Simulation summary

At the G0W0 from r2SCAN level, rock-salt GeAs shows a τe at 2 eV (G₀W₀) of 16.7 fs, a mean free path for inelastic scattering of 2 eV electrons at the G0W0 level of 20.3 nm, a mean free path for inelastic scattering of 5 eV electrons at the G0W0 level of 4.9 nm, a τh at 2 eV (G₀W₀) of 6.8 fs and an inelastic scattering length of holes at 2 eV in the G0W0 approximation of 8.5 nm.
According to G0W0 from r2SCAN, Sn3As2 [R-3m] has a τe at 2 eV (G₀W₀) of 11.7 fs, a mean free path for inelastic scattering of 2 eV electrons at the G0W0 level of 16.6 nm, a mean free path for inelastic scattering of 5 eV electrons at the G0W0 level of 2.7 nm, a τh at 2 eV (G₀W₀) of 11.2 fs and an inelastic scattering length of holes at 2 eV in the G0W0 approximation of 9.4 nm.